Computed values

* ScNi (Pm3̄m, No. 221): PET-OMAD-S (machine-learned potential) longitudinal acoustic velocity (polycrystalline average) 5.528 km/s, polycrystalline transverse sound velocity 2.872 km/s, Debye temperature from elastic constants 386.3 K
* cubic calcium fluoride: DFT (PBEsol) longitudinal acoustic velocity (polycrystalline average) 6.657 km/s, polycrystalline transverse sound velocity 3.603 km/s, Debye temperature from elastic constants 505.0 K [experiment: longitudinal speed of sound 6.68 km/s (fluorite, isotropic polycrystal average), transverse speed of sound 3.67 km/s (295.5 K, Hill average of single-crystal constants), Debye temperature 474 K (from Debye-type fit to thermal expansion)]
* NbMo₂ (Cmmm, No. 65): DFT (PBEsol) longitudinal acoustic velocity (polycrystalline average) 6.274 km/s, polycrystalline transverse sound velocity 3.272 km/s, Debye temperature from elastic constants 432.8 K
* Ba₃RaF₈ (Pm3̄m, No. 221): DFT (PBEsol) longitudinal acoustic velocity (polycrystalline average) 4.109 km/s, polycrystalline transverse sound velocity 2.124 km/s, Debye temperature from elastic constants 262.0 K
* IrNi₇ (Fm3̄m, No. 225): PET-OMat-S (machine-learned potential) longitudinal acoustic velocity (polycrystalline average) 5.533 km/s, polycrystalline transverse sound velocity 2.955 km/s, Debye temperature from elastic constants 437.1 K
* CdInGaSe₂Te₂ (C2, No. 5): DFT (PBEsol) longitudinal acoustic velocity (polycrystalline average) 3.032 km/s, polycrystalline transverse sound velocity 1.679 km/s, Debye temperature from elastic constants 178.8 K
* Ti₃NbRu (R3m, No. 160): HSE06 hybrid DFT longitudinal acoustic velocity (polycrystalline average) 6.269 km/s, polycrystalline transverse sound velocity 3.415 km/s, Debye temperature from elastic constants 449.5 K
* Nb₂VCN₂ (Cm, No. 8): DFT (PBEsol) longitudinal acoustic velocity (polycrystalline average) 8.714 km/s, polycrystalline transverse sound velocity 5.017 km/s, Debye temperature from elastic constants 766.4 K
* BeZn₃S₄ (P4̄3m, No. 215): PET-OMat-S (machine-learned potential) longitudinal acoustic velocity (polycrystalline average) 5.839 km/s, polycrystalline transverse sound velocity 3.255 km/s, Debye temperature from elastic constants 406.9 K
* Ba₂SrTeS₂ (Cm, No. 8): DFT (PBEsol) longitudinal acoustic velocity (polycrystalline average) 3.930 km/s, polycrystalline transverse sound velocity 2.239 km/s, Debye temperature from elastic constants 230.7 K
* Al₆PAs₅ (C222, No. 21): DFT (PBEsol) longitudinal acoustic velocity (polycrystalline average) 6.058 km/s, polycrystalline transverse sound velocity 3.400 km/s, Debye temperature from elastic constants 399.5 K
* PtCu₂Al₃ (Cmmm, No. 65): DFT (PBEsol) longitudinal acoustic velocity (polycrystalline average) 5.238 km/s, polycrystalline transverse sound velocity 2.563 km/s, Debye temperature from elastic constants 360.8 K
* Li₂YScSeS₃ (Pm, No. 6): DFT (PBEsol) longitudinal acoustic velocity (polycrystalline average) 5.278 km/s, polycrystalline transverse sound velocity 3.089 km/s, Debye temperature from elastic constants 381.5 K
* Sr₃Be₃Sb₂AsH₃ (R3, No. 146): HISS+SOC longitudinal acoustic velocity (polycrystalline average) 5.003 km/s, polycrystalline transverse sound velocity 3.124 km/s, Debye temperature from elastic constants 390.7 K
* Mn₃CdN (Pm3̄m, No. 221): PET-OMat-S (machine-learned potential) (remark: not the ground state) longitudinal acoustic velocity (polycrystalline average) 4.497 km/s, polycrystalline transverse sound velocity 2.029 km/s, Debye temperature from elastic constants 290.1 K
* TaNbPt₂S₆Se₂ (Cm, No. 8): rVV10 longitudinal acoustic velocity (polycrystalline average) 3.572 km/s, polycrystalline transverse sound velocity 2.055 km/s, Debye temperature from elastic constants 248.7 K
* Y₂Pt₂Ag (Immm, No. 71): DFT (PBEsol) longitudinal acoustic velocity (polycrystalline average) 3.837 km/s, polycrystalline transverse sound velocity 1.673 km/s, Debye temperature from elastic constants 205.0 K
* TaNbV₃ (Cm, No. 8): DFT (PBEsol) longitudinal acoustic velocity (polycrystalline average) 4.910 km/s, polycrystalline transverse sound velocity 1.727 km/s, Debye temperature from elastic constants 237.5 K
* Y₃ScAg₆ (Amm2, No. 38): DFT (PBEsol) longitudinal acoustic velocity (polycrystalline average) 3.989 km/s, polycrystalline transverse sound velocity 1.899 km/s, Debye temperature from elastic constants 231.1 K
* LaIrNi (Imma, No. 74): DFT (PBEsol) longitudinal acoustic velocity (polycrystalline average) 4.189 km/s, polycrystalline transverse sound velocity 1.972 km/s, Debye temperature from elastic constants 256.3 K
* Mo2Sn3Pb (Fmm2): HSE06 hybrid DFT longitudinal acoustic velocity (polycrystalline average) 4.991 km/s, polycrystalline transverse sound velocity 3.007 km/s, Debye temperature from elastic constants 359.4 K
* SrCa₂Mg₆Sb₆ (P3̄1m, No. 162): DFT (PBEsol) longitudinal acoustic velocity (polycrystalline average) 4.392 km/s, polycrystalline transverse sound velocity 2.588 km/s, Debye temperature from elastic constants 279.5 K
* LiCaCoH₆ (F4̄3m, No. 216): MACE-MPA-0 (machine-learned potential) longitudinal acoustic velocity (polycrystalline average) 6.149 km/s, polycrystalline transverse sound velocity 3.477 km/s, Debye temperature from elastic constants 559.5 K
* RhRuAl₂ (Fm3̄m, No. 225): PET-OMAD-S (machine-learned potential) longitudinal acoustic velocity (polycrystalline average) 6.538 km/s, polycrystalline transverse sound velocity 3.738 km/s, Debye temperature from elastic constants 524.9 K
* Ag₄Au₂In (Cm, No. 8): DFT (PBEsol) longitudinal acoustic velocity (polycrystalline average) 3.556 km/s, polycrystalline transverse sound velocity 1.502 km/s, Debye temperature from elastic constants 195.3 K
* Gd₂MnNi₂ (Immm, No. 71): r2SCAN meta-GGA longitudinal acoustic velocity (polycrystalline average) 3.530 km/s, polycrystalline transverse sound velocity 1.514 km/s, Debye temperature from elastic constants 190.7 K
* Li₂YScSe₃S (Pm, No. 6): DFT (PBEsol) longitudinal acoustic velocity (polycrystalline average) 4.611 km/s, polycrystalline transverse sound velocity 2.706 km/s, Debye temperature from elastic constants 326.8 K
* HfTaB₄ (Pmmm, No. 47): DFT (PBEsol) longitudinal acoustic velocity (polycrystalline average) 7.131 km/s, polycrystalline transverse sound velocity 4.466 km/s, Debye temperature from elastic constants 695.3 K
* InAlPSb (P222₁, No. 17): r2SCAN meta-GGA longitudinal acoustic velocity (polycrystalline average) 4.839 km/s, polycrystalline transverse sound velocity 2.701 km/s, Debye temperature from elastic constants 297.4 K
* titanium ditelluride (Fd3̄m, No. 227): PET-OMAD-S (machine-learned potential) longitudinal acoustic velocity (polycrystalline average) 3.236 km/s, polycrystalline transverse sound velocity 1.702 km/s, Debye temperature from elastic constants 191.4 K
* Cd₂Ge₂AsP₃ (C2, No. 5): DFT (PBEsol) longitudinal acoustic velocity (polycrystalline average) 4.877 km/s, polycrystalline transverse sound velocity 2.667 km/s, Debye temperature from elastic constants 312.3 K
* NaAuTe (F4̄3m, No. 216): optB88-vdW longitudinal acoustic velocity (polycrystalline average) 3.252 km/s, polycrystalline transverse sound velocity 1.652 km/s, Debye temperature from elastic constants 185.4 K